Calculated properties

tetragonal Al2PtIrNi2Mn2 (#115) / DFT (r2SCAN) / orbital-resolved DOS at EF for Mn 3d (eV⁻¹ per Mn atom): 0.21 / orbital-resolved DOS at EF for Ni 3d (eV⁻¹ per Ni atom): 0.74 / orbital-resolved DOS at EF for Ir 5d (eV⁻¹ per Ir atom): 0.29 / orbital-resolved DOS at EF for Pt 5d (eV⁻¹ per Pt atom): 0.34 / orbital-resolved DOS at EF for Al 3p (eV⁻¹ per Al atom): 0.26
orthorhombic Sn3PtNb12 (#47) / DFT (r2SCAN) / orbital-resolved DOS at EF for Nb 4d (eV⁻¹ per Nb atom): 1.19 / orbital-resolved DOS at EF for Pt 5d (eV⁻¹ per Pt atom): 0.60 / orbital-resolved DOS at EF for Sn 5s (eV⁻¹ per Sn atom): 0.020 / orbital-resolved DOS at EF for Sn 5p (eV⁻¹ per Sn atom): 0.19
orthorhombic AlPd2La (#62) / DFT (r2SCAN) / orbital-resolved DOS at EF for La 5d (eV⁻¹ per La atom): 0.56 / orbital-resolved DOS at EF for La 4f (eV⁻¹ per La atom): 0.073 / orbital-resolved DOS at EF for Pd 4d (eV⁻¹ per Pd atom): 0.15 / orbital-resolved DOS at EF for Al 3p (eV⁻¹ per Al atom): 0.63
orthorhombic ZnAgSr (#44) / DFT (r2SCAN) / orbital-resolved DOS at EF for Sr 4d (eV⁻¹ per Sr atom): 0.71 / orbital-resolved DOS at EF for Ag 4d (eV⁻¹ per Ag atom): 0.032 / orbital-resolved DOS at EF for Zn 3d (eV⁻¹ per Zn atom): 0.004
rhombohedral RuMn2N (#160) / DFT (r2SCAN) / orbital-resolved DOS at EF for Mn 3d (eV⁻¹ per Mn atom): 0.48 / orbital-resolved DOS at EF for Ru 4d (eV⁻¹ per Ru atom): 0.86 / orbital-resolved DOS at EF for N 2p (eV⁻¹ per N atom): 0.22
BaOsH9 (P63/mmc) / DFT (r2SCAN) / orbital-resolved DOS at EF for Ba 5d (eV⁻¹ per Ba atom): 0.45 / orbital-resolved DOS at EF for Os 5d (eV⁻¹ per Os atom): 0.36 / orbital-resolved DOS at EF for H 1s (eV⁻¹ per H atom): 0.034
MgMnRh2 (P4/mmm) / DFT (r2SCAN) / orbital-resolved DOS at EF for Mn 3d (eV⁻¹ per Mn atom): 0.43 / orbital-resolved DOS at EF for Rh 4d (eV⁻¹ per Rh atom): 0.74
hexagonal Rh3HoB2 (#191) / DFT (r2SCAN) / orbital-resolved DOS at EF for Ho 5d (eV⁻¹ per Ho atom): 0.29 / orbital-resolved DOS at EF for Rh 4d (eV⁻¹ per Rh atom): 0.38 / orbital-resolved DOS at EF for B 2p (eV⁻¹ per B atom): 0.21
A15 IrV3 (#223) / DFT (r2SCAN) / orbital-resolved DOS at EF for V 3d (eV⁻¹ per V atom): 0.47 / orbital-resolved DOS at EF for Ir 5d (eV⁻¹ per Ir atom): 0.18
hexagonal InPd2Ce (#194) / DFT (r2SCAN) / orbital-resolved DOS at EF for Ce 5d (eV⁻¹ per Ce atom): 0.62 / orbital-resolved DOS at EF for Ce 4f (eV⁻¹ per Ce atom): 0.96 / orbital-resolved DOS at EF for Pd 4d (eV⁻¹ per Pd atom): 0.16 / orbital-resolved DOS at EF for In 5s (eV⁻¹ per In atom): 0.039 / orbital-resolved DOS at EF for In 5p (eV⁻¹ per In atom): 0.69
orthorhombic Rh2AcSi (#63) / DFT (r2SCAN) / orbital-resolved DOS at EF for Ac 6d (eV⁻¹ per Ac atom): 0.40 / orbital-resolved DOS at EF for Ac 5f (eV⁻¹ per Ac atom): 0.084 / orbital-resolved DOS at EF for Rh 4d (eV⁻¹ per Rh atom): 0.36 / orbital-resolved DOS at EF for Si 3p (eV⁻¹ per Si atom): 0.24
Rh2In3 (Immm) / DFT (r2SCAN) / orbital-resolved DOS at EF for Rh 4d (eV⁻¹ per Rh atom): 0.47 / orbital-resolved DOS at EF for In 5s (eV⁻¹ per In atom): 0.059 / orbital-resolved DOS at EF for In 5p (eV⁻¹ per In atom): 0.23
orthorhombic Au2Pd3Fe (#65) / DFT (r2SCAN) / orbital-resolved DOS at EF for Fe 3d (eV⁻¹ per Fe atom): 0.70 / orbital-resolved DOS at EF for Pd 4d (eV⁻¹ per Pd atom): 0.24 / orbital-resolved DOS at EF for Au 5d (eV⁻¹ per Au atom): 0.12
Sr2Zn3InGa4 (P-4m2) / DFT (r2SCAN) / orbital-resolved DOS at EF for Sr 4d (eV⁻¹ per Sr atom): 0.31 / orbital-resolved DOS at EF for Zn 3d (eV⁻¹ per Zn atom): 0.012 / orbital-resolved DOS at EF for In 5s (eV⁻¹ per In atom): 0.031 / orbital-resolved DOS at EF for In 5p (eV⁻¹ per In atom): 0.15 / orbital-resolved DOS at EF for Ga 4s (eV⁻¹ per Ga atom): 0.039 / orbital-resolved DOS at EF for Ga 4p (eV⁻¹ per Ga atom): 0.40
Pd2PtIn (Pmmn) / DFT (r2SCAN) / orbital-resolved DOS at EF for Pd 4d (eV⁻¹ per Pd atom): 0.29 / orbital-resolved DOS at EF for Pt 5d (eV⁻¹ per Pt atom): 0.45 / orbital-resolved DOS at EF for In 5s (eV⁻¹ per In atom): 0.067 / orbital-resolved DOS at EF for In 5p (eV⁻¹ per In atom): 0.25
rhombohedral Al2Co15Y2 (#166) / DFT (r2SCAN) / orbital-resolved DOS at EF for Y 4d (eV⁻¹ per Y atom): 0.37 / orbital-resolved DOS at EF for Co 3d (eV⁻¹ per Co atom): 0.66 / orbital-resolved DOS at EF for Al 3p (eV⁻¹ per Al atom): 0.27
tetragonal AlMn4Ti5 (#123) / DFT (r2SCAN) / orbital-resolved DOS at EF for Ti 3d (eV⁻¹ per Ti atom): 0.53 / orbital-resolved DOS at EF for Mn 3d (eV⁻¹ per Mn atom): 0.72 / orbital-resolved DOS at EF for Al 3p (eV⁻¹ per Al atom): 0.20
HfNbCAs (P-3m1) / DFT (r2SCAN) / orbital-resolved DOS at EF for Hf 5d (eV⁻¹ per Hf atom): 0.28 / orbital-resolved DOS at EF for Nb 4d (eV⁻¹ per Nb atom): 0.23 / orbital-resolved DOS at EF for C 2p (eV⁻¹ per C atom): 0.036 / orbital-resolved DOS at EF for As 4s (eV⁻¹ per As atom): 0.006 / orbital-resolved DOS at EF for As 4p (eV⁻¹ per As atom): 0.092
monoclinic Y4CO3 (#13) / DFT (r2SCAN) / orbital-resolved DOS at EF for Y 4d (eV⁻¹ per Y atom): 0.43 / orbital-resolved DOS at EF for C 2p (eV⁻¹ per C atom): 0.079 / orbital-resolved DOS at EF for O 2p (eV⁻¹ per O atom): 0.051
hexagonal Co12Zr2B7 (#174) / DFT (r2SCAN) / orbital-resolved DOS at EF for Zr 4d (eV⁻¹ per Zr atom): 0.28 / orbital-resolved DOS at EF for Co 3d (eV⁻¹ per Co atom): 0.59 / orbital-resolved DOS at EF for B 2p (eV⁻¹ per B atom): 0.12
rhombohedral IrTl3Na3O8 (#166) / DFT (r2SCAN) / orbital-resolved DOS at EF for Tl 6s (eV⁻¹ per Tl atom): 0.063 / orbital-resolved DOS at EF for Tl 6p (eV⁻¹ per Tl atom): 0.036 / orbital-resolved DOS at EF for Ir 5d (eV⁻¹ per Ir atom): 1.98 / orbital-resolved DOS at EF for O 2p (eV⁻¹ per O atom): 0.18
CrCo2Os (Cmcm) / DFT (r2SCAN) / orbital-resolved DOS at EF for Cr 3d (eV⁻¹ per Cr atom): 0.49 / orbital-resolved DOS at EF for Co 3d (eV⁻¹ per Co atom): 0.45 / orbital-resolved DOS at EF for Os 5d (eV⁻¹ per Os atom): 0.51
orthorhombic NiY4Te (#62) / DFT (r2SCAN) / orbital-resolved DOS at EF for Y 4d (eV⁻¹ per Y atom): 0.68 / orbital-resolved DOS at EF for Ni 3d (eV⁻¹ per Ni atom): 0.27 / orbital-resolved DOS at EF for Te 5s (eV⁻¹ per Te atom): 0.009 / orbital-resolved DOS at EF for Te 5p (eV⁻¹ per Te atom): 0.041
tetragonal CuPt4Pd4 (#139) / DFT (r2SCAN) / orbital-resolved DOS at EF for Pd 4d (eV⁻¹ per Pd atom): 1.23 / orbital-resolved DOS at EF for Pt 5d (eV⁻¹ per Pt atom): 1.72 / orbital-resolved DOS at EF for Cu 3d (eV⁻¹ per Cu atom): 0.49